amorphous InGaZnO4 cooled from the melt at 270 K/ps, Zn atom (bonded to 4 O; 2.99 Å from the defect) at an O vacancy holding one H (charge -1; as H on metal; the missing O was bonded to 2 In and 1 Ga; nearest metals Zn at 1.7 Å, In at 2.0 Å, In at 2.5 Å, Zn at 3.0 Å and Ga at 3.5 Å) by HSE06 on r2SCAN geometries (remark: such values missed their lab check; a learned potential made the glass; it may ionize in a larger cell; metals trap two of the electrons, and in HSE06 such forms are almost never as stable as charge +1) => ⁶⁷Zn NMR quadrupolar coupling parameter C_Q 23.6 MHz